First-principles data

hexagonal In$_3$Au$_2$PtY$_3$ (10-10) [P-62m, #189] (19.9 Å thick film) was studied in r²SCAN, where its average nearest-neighbour interatomic distance equals 2.878 angstrom, its vertical distance between the film's topmost and bottommost nuclei equals 18.39 angstrom and its shortest interatomic distance equals 2.760 angstrom.

Within rev-vdW-DF2, orthorhombic AgPtY (0 1 0) [Cmcm, #63] (9.5 Å thick film) is found to have a calculated E$_{gap}$ of 0.00 eV.

MgCdZn3Te5 [Cm] was studied in HSE06, where its calculated E$_{gap}$ equals 2.15 eV.

Within HISS, tetragonal CuIr$_2$O$_6$ (1 0 0) [P4$_2$/mnm, #136] (8.9 Å thick film) is found to have a vacuum work function of 7.63 eV.

monoclinic NiMg$_5$O$_6$ [C2/m, #12] was studied in r²SCAN, where its lattice parameter along the a axis equals 5.130 angstrom, its cell parameter along the b axis equals 8.885 angstrom and its unit-cell parameter c equals 5.128 angstrom.

Within HSE06, MgPb4S2Se3 [R3m] is found to have a calculated E$_{gap}$ of 0.72 eV.

Within HSE06, a neutral Rh vacancy in Y2RhPt5 [Pbam] (32-atom cell) is found to have a D(E) averaged from about 0.4 eV below to about 0.4 eV above E$_F$ of 0.592 states/eV per atom.

Within r2SCAN+D3(BJ)-ATM, the (11-20) surface plane of rhombohedral IrO$_3$ (iridium trioxide) [R-3c, #167] (4.8 Å thick film) is found to have a surface energy per unit area of 1.30 J/m^2.

Within HSE06, orthorhombic CuY$_3$O [Cmcm, #63] is found to have a D(E) averaged from about 0.4 eV below to about 0.4 eV above E$_F$ of 0.617 states/eV per atom.

Within LDA, Fe substituting for Mn in a sheet of MnS2 (14.3% Fe) is found to have a vacuum work function of 5.75 eV.

Within WC, monoclinic InCsBr$_2$ [C2/c, #15] (remark: doubtful: it includes the strain energy of another functional's geometry) is found to have a ΔH$_f$ of -1.27 eV per atom.

Within PBEsol, tetragonal AlHf$_4$P (1 0 1) [P4/mcc, #124] (6.1 Å thick film) is found to have a surface energy per unit area of 2.14 J/m^2.

A N$_{O}$ center in infinite-layer CuCaO$_2$ (1 out of 16) was studied in optPBE-vdW, where its D(E) averaged from about 0.4 eV below to about 0.4 eV above E$_F$ equals 0.321 states/eV per atom.

Within r²SCAN, monoclinic ordered Ga$_{0.8}$Al$_{0.2}$As$_{0.2}$Sb$_{0.8}$ (0 1 0) [Cm, #8] (8.5 Å thick film) is found to have a calculated E$_{gap}$ of 0.99 eV.

Within PET-OMat-S (machine-learned potential), orthorhombic ZnNi$_2$SrF$_8$ (1 0 0) [Cmmm, #65] (10.2 Å thick film) is found to have a surface energy per unit area of 0.58 J/m^2.

trigonal MnAgSe$_2$ (10-10) [P-3m1, #164] (6.5 Å thick film) was studied in SevenNet-0 (machine-learned potential), where its surface energy per unit area equals 0.22 J/m^2.

Within PBEsol, an Au$_{Ir}$ center in trigonal Al$_3$CuIr$_2$Hf$_3$ [P31m, #157] (1 out of 6) is found to have an energy of substitution of 0.85 eV.

N substituting for O (next to 4 Sr) in Sr2Ru2O7 [I41/amd] (1 in 28) was studied in PBEsol, where its energy of substitution equals 5.43 eV.

A V$_{Pt}^{0}$ center in cubic InPt$_4$Ba [F-43m, #216] (24-atom supercell) was studied in PBEsol, where its D(E) averaged from about 0.4 eV below to about 0.4 eV above E$_F$ equals 0.426 states/eV per atom.

Within r2SCAN+SOC, an As$_{Si}$ center in tetragonal Zn$_2$Rh$_4$HfSi [P4/mmm, #123] (1 out of 4) (remark: doubtful: it includes the strain energy of another functional's geometry) is found to have an energy of substitution of 1.40 eV.

The (11-20) surface of Ga5N2PAs2 [R3m] (3.6 Å film) was studied in HSE06, where its ionization potential equals 6.07 eV.

Within HSE06, a neutral O interstitial in FeAs2O [Pmc21] (32-atom cell) is found to have a calculated largest gap near E$_F$ of 1.397 eV, a calculated HOMO-LUMO energy gap ΔE$_{HL}$ of 1.397 eV, a total magnetization of the cell of 0.000 μ_B and a largest local magnetic moment (spin contribution) of 3.578 μ_B.

hexagonal Al$_6$ZrSc$_2$ (10-10) [P6/mmm, #191] (19.9 Å thick film) was studied in optB86b-vdW, where its vacuum work function equals 4.41 eV.

Within GAM, tetragonal Bi$_4$Y$_5$Te (1 1 0) [I4/m, #87] (13.9 Å thick film) (remark: doubtful: it includes the strain energy of another functional's geometry) is found to have a surface energy per unit area of 0.55 J/m^2.